Simulation summary

formula & space group & case & functional & γ_surf [J/m²] \\
\hline
GdMoO₅ & P2₁/c & (010) surface & r²SCAN & 0.42 \\
YCu2 & Imma & (010) surface & r²SCAN & 1.35 \\
FeCo₂ & I4/mmm & (110) surface & r²SCAN & 2.62 \\
monazite-type BiPO4 & P21/c & (001) surface & r²SCAN & 0.49 \\